Simulation summary

When a P substitutional on N (P_{N}) in GaN (charge +1, spin 1/2, about C1 symmetry, nucleus: N with 4 Ga at 1.93 to 1.97 Å, 3.2 Å from the atom with the most spin) is calculated with PBEsol on HSE06 geometries (remark: the sign means little, as η is near 1), the e²Qq/h (¹⁴N) is 0.31 MHz.